Simulation summary

| Crystal | Symmetry | System | Functional | Remark | Result |
|---|---|---|---|---|---|
| gas-phase dissociative electron attachment e⁻ + AsH(OiPr)2 → AsH(OiPr) + OiPr⁻ | - | - | r2SCAN-D4//ωB97X-D3(BJ) | not checked against measurements | Eth (thermochemical, 0 K) 1.27 eV |
| Si–N bond rupture upon H₃PO₄ attack on the silicon nitride model compound Si(OH)₃-NH₂ in aqueous media | - | no extra explicit H2O, [etchant] = 1 M, associative mechanism | ωB97M-V/SMD//B3LYP-D4 | this method missed its lab check | electronic complexation energy (reactant complex minus separated reactants) -77.4 kJ/mol; ΔE‡_el (separated reactants → TS1, Si-O bond formation) -67.7 kJ/mol; relative electronic energy of the adduct intermediate (separated reactants set to zero) -111.7 kJ/mol; relative electronic energy of TS2 (Si-N scission, separated reactants as zero) -68.2 kJ/mol; ΔEel(separated reactants → product complex) -143.3 kJ/mol |
| ordered Mg₀.₅Zn₀.₅O | Pmc2₁ | Si_O defect, ordered alloy, 2a site coordinated by 2 Mg and 2 Zn at an average distance of 1.98 Å | DFT-HSE06 | this charge state isn't settled | nearest-neighbour Si–O distance, charge state +3 1.67 Å; silicon displacement from the lattice site in the +3 charge state 2.10 Å; nearest-neighbour Si–O distance, charge state +2 1.69 Å; silicon displacement from the lattice site in the +2 charge state 2.16 Å |
| amorphous In-Ga-Zn oxide (In:Ga:Zn = 2:1:3) | - | O atom (bonded to 2 In, 1 Ga and 1 Zn; 2.84 Å from the defect) at an O vacancy holding one H (charge -1; as H on metal; the missing O was bonded to 3 In; nearest metals In at 2.1 Å, In at 2.6 Å, In at 2.6 Å, Ga at 2.6 Å and Ga at 3.1 Å) | HSE06 on r2SCAN geometries | such values missed their lab check; a learned potential made the glass; the structure isn't a minimum in HSE06; it may ionize in a larger cell; metals trap two of the electrons, and in HSE06 such forms are almost never as stable as charge +1; the sign means little, as η is near 1 | NQCC C_Q for ¹⁷O 1.31 MHz |
| amorphous In-Zn oxide (In:Zn = 1:2) | - | O atom (bonded to 3 In and 1 Zn; 2.76 Å from the defect) at interstitial H (charge -1; as H on metal; nearest metals Zn at 1.6 Å, Zn at 1.8 Å, Zn at 2.5 Å, In at 2.9 Å and Zn at 3.3 Å) | DFT-r2SCAN | such values missed their lab check; a learned potential made the glass; usually not the lowest form at this charge | NQCC C_Q for ¹⁷O -2.22 MHz; EFG asymmetry parameter η 0.43 |
| Ge-I | - | (Liᵢ + Ga_Ge) complex, lowest-energy configuration for each charge state | DD-r2SCAN | - | algebraically smallest eigenvalue of Pij, the elastic dipole tensor, in the 0 charge state (positive if the crystal expands) 3.2 eV; intermediate eigenvalue of the elastic dipole tensor in charge state 0 (positive for lattice expansion) 3.2 eV; elastic dipole tensor, max. principal value (q = 0, > 0 for expansion) 3.8 eV |
| wurtzite CdSe | P6₃mc | Ni_Cd defect | r2SCAN+rVV10 with HSE06 band edges | such peaks were too low in GaN; this method missed its lab check on levels | luminescence peak if a centre of charge +1 captures an electron radiatively 1.10 eV |
| Al₃Pd₂ | P-3m1 | freestanding 0.44 nm thick membrane with (10-10) surface orientation, made, 4-atomic-layer slab, Al termination on both surfaces, 300 K, current ∥ [1-210] | PBEsol on rescaled r2SCAN geometries | not checked against measurements; very sensitive to the Fermi level | ballistic conductance per unit width G/W 2.78 G₀/nm; specific ballistic conductance Gb/A 0.492 ×10¹⁵ S/m²; bulk-normalized ballistic conductance per area 0.883; conductivity normalised by its bulk value at the same constant τ 0.566 |
| S on Si's site near the interface of pseudomorphic Si0.75Ge0.25 on Si(001) | - | d = 2.1 Å into Si from interface 1, 4 bonded Si neighbours | TASK | one site in one model; the same calculation in HSE06 missed its lab check | effective correlation energy U (negative for negative-U behavior), charge state +1 0.59 eV |
| Ti substituting for Si at the coincidence interface of C54 TiSi2(001) with N-terminated TiN(111) | - | substituting on the most compressed Si site, one antisite atom per 1.38 nm², matched at 7:19 surface cells, rotated by 4.2°, TiN strained by -3.1% and -3.6%, with a the shortest axis and c the longest | DFT-r2SCAN | not checked against measurements; an idealized interface, with no sites tried inside the TiN | impurity segregation energy with respect to a substitutional lattice site in bulk TiSi₂ (negative if bound) -2.86 eV |
| monoclinic ZrO₂ | P2₁/c | (Nb_Zr + Cl_O) complex, charge -1, spin 1/2, on the O site with 3 Zr at a mean 2.09 Å, about C1 symmetry, nucleus: Zr with 7 O at 2.11 to 2.31 Å, 3.02 Å from the atom with the most spin | DD-PBE0 on HSE06 geometries | hardly checked against measurements for such a metal; the isotropic part lacks core polarization | ⁹¹Zr anisotropic hyperfine coupling constant b (A∥ = a + 2b) 1.89 MHz |
| amorphous In-Zn oxide (In:Zn = 1:5) | - | O atom (bonded to 2 In and 2 Zn; 3.25 Å from the defect) at an O vacancy (charge 0; the missing O was bonded to 1 In and 3 Zn; nearest metals Zn at 1.7 Å, Zn at 1.7 Å, Zn at 1.7 Å, In at 2.5 Å and In at 3.4 Å) | DFT-r2SCAN | not checked against measurements; a learned potential made the glass; with the core hole its sign may differ | initial-state O 1s core-level binding energy shift relative to the O average in the defect-free film 0.22 eV; O 1s binding energy shift without final-state effects, relative to the same atom in the absence of the defect -0.03 eV |